Simulation summary

MgCdS2 (I-42d) | optPBE-vdW | cell volume per atom 24.6 Å^3/atom